{"compound": "NaCeOsH6", "space_group": "F-43m", "method": "DFT-r2SCAN", "300 K effective density of valence-band states NV [cm^-3]": 2.1e+21, "separation of the two highest valence bands in the VBM spin channel [eV]": 1.58, "energy separation between the spin-up and spin-down valence-band maxima [eV]": 1.57}
{"compound": "CuNi6S8", "space_group": "R-3, rhombohedral", "method": "DFT-r2SCAN", "cell volume per atom [Å³ per atom]": 15.8}